Task: estimate the r²SCAN result for an Ar_i center in monoclinic tungstic oxide in No. 14 (remark: this charge state isn't settled).
Answer: nearest-neighbour Ar–O distance, charge state +1 2.36 Å